K3NaCaC3N6 (space group R-3m), temperature: 300 by Boltzmann equation in PET-MAD, on a structure that the potential relaxed and DFT didn't -> off-diagonal share of the lattice thermal conductivity at 300 K in an MLIP-based BTE calculation 33.31 %, relative weight of the four-phonon channel in the scattering of phonons that carry heat, from MLIP-based Boltzmann transport at 300 K 27.2 %, Λ at κ_cum/κL = 0.5 (MLP-based phonon BTE, 300 K) 2.8 nm, aa component of the lattice thermal conductivity tensor at 300 K (phonon Boltzmann equation, ML interatomic potential) 1.26 W/m·K, b-axis lattice thermal conductivity at 300 K (machine-learned interatomic potential, phonon BTE) 1.26 W/m·K, phonon thermal conductivity along the c axis at 300 K from the BTE with an ML potential 1.15 W/m·K
BaAu2Bi2 (space group I4/mmm) by G0W0@r2SCAN -> inelastic lifetime τ of 2 eV electrons in the G0W0 approximation 17.3 fs, λ_IMFP of electrons at an energy of 2 eV (G0W0) 11.6 nm, λ_IMFP of electrons at an energy of 5 eV (G0W0) 1.7 nm, τh at 2 eV (G₀W₀) 6.7 fs, hole λ_inel (2 eV, G₀W₀) 3.8 nm
silicon telluride (space group C2) by HSE -> volume per atom 35.5 A^3/atom
NiPtS2Br2(01-16) slab (space group P-3m1) by r2SCAN+rVV10 -> E_surf 0.73 J m⁻²
HfTa2ON4 (space group Cmcm) by r²SCAN -> elastic shear modulus 94 GPa, tensile modulus 245 GPa
In2TeO6 (space group P42/mnm) by HSE -> volume per atom 12.3 A^3/atom
Ge2Nb2N5 (space group P-3m1) by r²SCAN -> volume per atom 11.6 A^3/atom
Mg5Si2N6 (space group C222) by HSE -> net magnetization 0.00 Bohr magnetons per atom